First-principles data

* B2 TiCo: rVV10 spin moment of Ti 0.03 μB, spin moment of Co 0.97 μB
* Rh3Sn (No. 139): r²SCAN width of hyperbolic range 0.00 eV
* BiSbTe3 (No. 160), electrons as charge carriers: r²SCAN + spin-orbit coupling (remark: The undoped crystal's own electrons and holes change the coefficient by 10 μV/K or more up to 10¹⁹ per cm³ at 300 K, up to 10¹⁹ at 600 K and up to 10²⁰ at 900 K, and the second set's often at heavier doping and lower temperature too. Those values, of which some even have their sign reversed, hang on the gap, and on giving electrons and holes the same relaxation time. r2SCAN usually makes a gap too narrow. HSE06 gives these bands a gap of 0.06 eV) highest power factor over relaxation time (with a coefficient of at least 100 microvolt per K, 900 K) 34 ×10¹⁰ W/(m K² s)
* BaIr2Zn2 (I4/mmm): r²SCAN quadrupole coupling size (Ir) 169 MHz, highest NQR line (Ir) 84.7 MHz
* Rh2AuGe4 (No. 166), Au-197 Mossbauer data: r²SCAN quadrupole splitting (Au) -2.69 mm/s, field gradient Vzz (Au) -25.3 ×10²¹ V/m², field gradient's asymmetry (Au) 0.00
* Fe4CoAl (No. 123): r²SCAN + spin-orbit coupling magnetic anisotropy constant -1.13 MJ/m³, magnetic anisotropy energy -0.10 meV per magnetic atom
* karrooite (MgTi2O5) (No. 63), r2SCAN-optimized structure: evGW0 calculated band gap 5.2 eV [experimental value: band gap 3.6 eV (298 K)]
* Si(111)/HfSe2(0001) junction: r²SCAN+rVV10 work of separation 0.71 J/m², interface dipole -0.88 eV
* Mg2Pd3Au (No. 65), Au-197 Mossbauer data: r²SCAN quadrupole splitting (Au) 1.10 mm/s, field gradient Vzz (Au) 9.98 ×10²¹ V/m², field gradient's asymmetry (Au) 0.48
* orthorhombic InVO4, r2SCAN-optimized structure: G0W0@PBE calculated band gap 5.1 eV
* Y3Pd2PtIn3 (No. 189): r²SCAN field gradient Vzz (Pt) 11.6 ×10²¹ V/m², field gradient's asymmetry (Pt) 0.00
* BaAuZn (No. 194): r²SCAN field gradient Vzz (Au) 26.2 ×10²¹ V/m², field gradient's asymmetry (Au) 0.00
* CuAlSeS (No. 9): r²SCAN (remark: signs depend on the cell's orientation) Pockels coefficient (r53) 0.44 pm/V, Pockels coefficient (r51) 0.42 pm/V, Pockels coefficient (r42) -0.40 pm/V, Pockels coefficient (r62) 0.31 pm/V, Pockels coefficient (r13) 0.28 pm/V, Pockels coefficient (r23) -0.26 pm/V
* Ba2Pt3AuSi4 (No. 115), Au-197 Mossbauer data: r²SCAN quadrupole splitting (Au) 0.75 mm/s, field gradient Vzz (Au) 7.04 ×10²¹ V/m², field gradient's asymmetry (Au) 0.00
* Hf3ZrCo8 (R3m): r²SCAN + spin-orbit coupling magnetic anisotropy constant 0.25 MJ/m³, magnetic anisotropy energy 0.032 meV per magnetic atom, magnetic anisotropy field 1.1 T, magnetic hardness parameter 0.96, bound on the energy product 66 kJ/m³
* α-Na2Si2O5, T = 300 K: r²SCAN lattice thermal conductivity (a) 3.7 W/(m K), lattice thermal conductivity (b) 3.9 W/(m K), lattice thermal conductivity (c) 3.1 W/(m K)
* sapphire (Al2O3), Cl-La pair (Cl_O–La_Al): r²SCAN binding energy (positive if they attract) (Cl_O(+1) + La_Al(+1) → Cl_O–La_Al(+2)) 0.39 eV, binding energy (positive if they attract) (Cl_O(+1) + La_Al(0) → Cl_O–La_Al(+1)) 0.70 eV
* amorphous calcium-tungsten-nickel-hafnium (52 at.% Ca, 27 at.% W, 11 at.% Ni and 10 at.% Hf): r²SCAN (remark: a learned potential made the glass; the density missed its lab check) mean coordination by solid-angle shells 11.967, mean bond length by solid-angle shells 3.368 Å
* La2MgGeO6 (R-3), Ni on Mg's site, in the growth that favours it most: r²SCAN with HSE06 band edges (remark: further charges may be stable) formation energy with Fermi level in mid gap -0.04 eV
* BaSrAu (No. 107): r²SCAN+rVV10 states at the Fermi level per eV per atom of its element (Ba 5d) 0.87, states at the Fermi level per eV per atom of its element (Sr 4d) 0.74, states at the Fermi level per eV per atom of its element (Au 5d) 0.054
* Cu2O3 (No. 43), holes: HSE06 + spin-orbit coupling (remark: The holes are so heavy that they may hop rather than move in bands, which the calculation assumes) Seebeck coefficient at 900 K (doping 1e+18 per cm³) 814 μV/K, Seebeck coefficient at 900 K (doping 1e+19 per cm³) 690 μV/K, Seebeck coefficient at 900 K (doping 1e+20 per cm³) 492 μV/K, Seebeck coefficient at 900 K (doping 1e+21 per cm³) 293 μV/K
* BaAg2SnTeS3 (No. 1): HSE06 + spin-orbit coupling undoped Seebeck coefficient (best conducting, 600 K) -78 μV/K, undoped Seebeck coefficient (second, 600 K) -133 μV/K
* Cs4U3S10 (No. 63): r²SCAN+rVV10 electrons per atom (filled shells, Cs 5p) 6.0, band centre from the valence band top (filled shells, Cs 5p) -7.36 eV, electrons per atom (filled shells, U 6d) 2.8, electrons per atom (filled shells, U 5f) 2.8, band centre from the valence band top (filled shells, U 5f) -1.17 eV, electrons per atom (filled shells, S 3p) 4.5
* MnAu4Al2 (No. 139): r²SCAN field gradient Vzz (Au) 10.3 ×10²¹ V/m², field gradient's asymmetry (Au) 0.24
* Hf2(CN2)N2 (No. 164), vacant Hf site (Vac_Hf): HSE transition level above valence band (+2/+1) 1.72 eV, transition level below conduction band (+2/+1) 1.82 eV
* strontianite (SrCO3), S dopant on an O site (S_O), 4c lattice site at (0.1, 0.25, 0.59) in reduced coordinates: r²SCAN with HSE06 band edges (remark: further charges may be stable) emission width at 300 K (electron capture at charge +1) 0.69 eV
* Sr2NbN3 (No. 15), S dopant on a N site (S_N), Wyckoff position 8f (0.17, 0.34, 0.37), at the chemical potential limit most favorable to the defect: r²SCAN with HSE06 band edges formation energy with Fermi level at valence band top (charge +1) -0.37 eV
* OsSi2 (C2/m): r²SCAN field gradient Vzz (Os) -28.0 ×10²¹ V/m², field gradient's asymmetry (Os) 0.93, quadrupole coupling size (Os) 581 MHz, highest NQR line (Os) 330 MHz
* ScHfZr6 (No. 38): r²SCAN energy above hull 28 meV/atom
* CoCrS2 (No. 115): r²SCAN+rVV10 rms displacement along one axis at 298 K (Co) 0.095 Å, rms displacement along one axis at 298 K (Cr) 0.094 Å, rms displacement along one axis at 298 K (S) 0.098 Å
* V3Fe4 (R-3): r²SCAN + spin-orbit coupling magnetic anisotropy constant 0.010 MJ/m³, magnetic anisotropy energy 0.0008 meV per magnetic atom
* GaSb(110)/Cu2O(110) junction: r²SCAN+rVV10 interface dipole 0.26 eV